transition-state theory on rev-vdW-DF2//r²SCAN+rVV10 predicts that the reaction O-SnBr3* + H2O → O-SnBr2(OH)* + HBr (co-reactant's ligand exchange; following O-H* + SnBr4 → O-SnBr3* + HBr; the grafted Sn is bonded to one O of the surface) on low-cristobalite SiO₂(101) carrying 4.9 single (Q³) SiOH groups per 100 Å² (1.63 nm² surface cell) (remark: r2SCAN+rVV10 missed its lab check on barriers; the products lie above the transition state) has a log10(r/s⁻¹) per free site from the gas at 1 Torr and 100 °C of -1.2, a log10(r/s⁻¹) per free site from the gas at 1 Torr and 200 °C of -0.9, a log10(r/s⁻¹) per free site from the gas at 1 Torr and 300 °C of -0.7, a log10(r/s⁻¹) per free site from the gas at 1 Torr and 400 °C of -0.5, a decadic logarithm of the unimolecular rate constant (s⁻¹) for reaction of the adsorbed complex at 100 °C of -0.1 and a decadic logarithm of the unimolecular rate constant (s⁻¹) for reaction of the adsorbed complex at 200 °C of 2.4. transition-state theory on HSE06-D3(BJ)//r²SCAN+rVV10 gives the etch step (*Ge)(*GeH)2Ge(OCH3) + HCl(g) → (*Ge)(*GeH)GeCl(OCH3) + *GeH2 (HCl breaking the Ge-Ge chain bond) on Ge(110), with one H on each top Ge atom (1.36 nm² cell) (remark: r2SCAN+rVV10 missed its lab check on barriers) a log10(r/s⁻¹) for barrier crossing per vacant site from the gas at 1 Torr and 25 °C of -23.8, a log10(r/s⁻¹) for barrier crossing per vacant site from the gas at 1 Torr and 250 °C of -12.3, a log10(r/s⁻¹) for barrier crossing per vacant site from the gas at 1 Torr and 600 °C of -6.0, a decadic logarithm of the barrier-crossing rate constant in s⁻¹ from the adsorbed state at 25 °C of -19.6, a decadic logarithm of the barrier-crossing rate constant in s⁻¹ from the adsorbed state at 250 °C of -5.7 and a decadic logarithm of the barrier-crossing rate constant in s⁻¹ from the adsorbed state at 600 °C of 1.8.